Calculated properties

rev-vdW-DF2 predicts that the (1 0 0) Pd$_4$Au$_3$Sn surface in #139 (8.4 Å thick) has a work function of 5.19 eV.

r2SCAN+D3(BJ)-ATM gives the (1 1 0) LaO surface in #217 (10.5 Å thick) a work function of 2.34 eV.

DFT-LDA gives the (110) surface of MoGeSi in P4/mmm (6.9 Å film) a work function of 4.35 eV.

DFT (PBEsol) predicts that a (100) film of Sc2Te (about 8 Å thick, with Al for the outermost Sc) has a work function of 3.52 eV.

GAM gives the (10$\bar{1}$0) WCo$_5$ surface in #189 (11.3 Å thick) (remark: doubtful) a work function of 4.25 eV.

HSE06 hybrid DFT predicts that the (0 1 0) Zr$_2$S$_3$ surface in #12 (10.7 Å thick) has a work function of 4.01 eV.

DFT-LDA gives an atomically thin sheet of TiMoSe$_4$ in #8 (layer count 3) a work function of 5.73 eV.

HSE06 hybrid DFT predicts that the (10$\bar{1}$0) Ta$_2$Mo surface in #164 (11.9 Å thick) has a work function of 4.03 eV.

HSE06 hybrid DFT gives the (1 0 0) BaIrGe surface in #129 (8.4 Å thick) a work function of 2.70 eV.

DFT (PBEsol) gives the (1 1 0) Fe$_4$Ir surface in #87 (9.1 Å thick) a work function of 4.08 eV.

HSE06 hybrid DFT gives a (100) surface slab of ZrMo$_4$ (thickness ≈ 7 Å, indexed as {210} in the underlying cubic cell, Cr substituted for the outermost Mo) a work function of 4.45 eV.

SOGGA gives a (100) surface slab of TiAu (ca. 14 Å thick, outermost gold exchanged for platinum) a work function of 4.32 eV.

DFT (PBEsol) predicts that the (1 0 0) CrFe$_5$Ni$_6$ surface in #12 (12.1 Å thick) (remark: doubtful) has a work function of 5.14 eV.

r2SCAN meta-GGA gives a (311) surface slab of PtAl$_2$ (ca. 7 Å thick, outermost aluminum exchanged for indium) a work function of 4.39 eV.

r2SCAN meta-GGA predicts that the (11$\bar{2}$0) ZrAuGa surface in #187 (6.5 Å thick) has a work function of 4.48 eV.

DFT (PBEsol) gives the (0 0 1) HfTa$_4$C$_5$ surface in #87 (4.5 Å thick) a work function of 3.27 eV.

r2SCAN meta-GGA predicts that the (101) surface of EuCo2P2 in I4/mmm (10.6 Å film) has a work function of 4.58 eV.

EV93 gives the (1 1 0) YScRhPt surface in #99 (9.4 Å thick) a work function of 3.11 eV.

HSEsol predicts that the (0001) trigonal Te surface (15.9 Å thick) has a work function of 4.67 eV. When Te (hexagonal, P3121) is measured, the work function is 4.95 eV.

optPBE-vdW gives a (001) film of Nb2W (about 10 Å thick, with Mo for the outermost Nb) a work function of 4.09 eV.

rVV10 predicts that a sheet of PdTaF6 in C2/m (2 layers) has a work function of 6.33 eV.

HSE06 hybrid DFT gives a (0001) surface slab of VCo$_3$ (ca. 14 Å thick, outermost cobalt exchanged for nickel) a work function of 5.15 eV.

r2SCAN+D3(BJ) gives the (1 0 0) ScPd$_7$As$_2$ surface in #139 (6.0 Å thick) a work function of 4.37 eV.

HSE06 hybrid DFT gives the (1 0 0) HfTa$_2$N surface in #129 (8.1 Å thick) a work function of 3.53 eV.

HSE06 hybrid DFT predicts that the (1 0 0) Sc$_5$SiS$_5$ surface in #12 (5.5 Å thick) (remark: doubtful) has a work function of 3.87 eV.

SG4 predicts that a (110) surface slab of Mg$_3$Zn$_2$In (about 9 Å thick, orientation given in the ordered crystal's axes, with calcium in place of the outermost magnesium) has a work function of 3.03 eV.

r2SCAN+SOC gives the (0 0 1) Ba$_2$Ca$_3$Ag$_2$ surface in #12 (8.8 Å thick) a work function of 2.76 eV.

WC predicts that the (10$\bar{1}$0) CaMgAl surface in #189 (20.3 Å thick) has a work function of 2.36 eV.

HSE06 hybrid DFT gives the (11$\bar{2}$0) Sr$_2$NiCuP$_2$ surface in #187 (9.9 Å thick) a work function of 3.40 eV.

BLYP predicts that the (1 1 0) HfPdCu surface in #107 (7.1 Å thick) has a work function of 3.53 eV.

optB86b-vdW predicts that the (0 0 1) TiCoAl surface in #63 (6.0 Å thick) has a work function of 4.27 eV.

DFT (PBEsol) predicts that the (0 1 0) RuSbAs surface in #14 (9.6 Å thick) has a work function of 4.77 eV.